DFT results

At the ωB97M-V with measured sublimation enthalpies level, the reaction Co(acac)2(g) + 16 H2O(g) → Co(s) + 10 CO2(g) + 23 H2(g) (acac: acetylacetonate) (remark: this method missed its lab check) shows an enthalpy of reaction at 298 K of 7.81 eV.
At the B2GP-PLYP-D3(BJ)//ωB97X-D3(BJ) level, the gas-phase dissociative ionization of CoCl2(thf) forming THF⁺ and neutral CoCl2 plus 2 e⁻ (thf: tetrahydrofuran) (remark: not checked against measurements) shows a thermochemical threshold E_th(0 K) of 10.40 eV.
At the ωB97M-V//ωB97X-D3(BJ) level, the initial complex formed between Hf(CH3O)(NH2)3 and NH3 in the gas phase before protolytic cleavage to Hf(NH2)4 and CH3OH (S = 0) (remark: not checked against measurements) shows a 298 K enthalpy referenced to the isolated reactants of -54.7 kJ mol⁻¹.
According to transition-state theory on r2SCAN+rVV10, one HF molecule in glassy SiO_x at x = 1.75 (Si40O70 structural model) (at one cell's bottleneck, in a ring of 8 Si and 7 O atoms, centred 2.48 Å from the nearest atom of the undisturbed glass, closest contact H to O 1.66 Å) (remark: not checked against measurements; the glass is a bond-switching model; uncertain by an order of magnitude or more; a real film may be far more permeable) has a log10 permeability coefficient (mol m⁻¹ s⁻¹ Pa⁻¹) for that cell at 200 °C, dilute gas of -13.3, a log10 permeability coefficient (mol m⁻¹ s⁻¹ Pa⁻¹) for that cell at 400 °C, dilute gas of -13.8 and a log10 permeability coefficient (mol m⁻¹ s⁻¹ Pa⁻¹) for that cell at 900 °C, dilute gas of -14.1.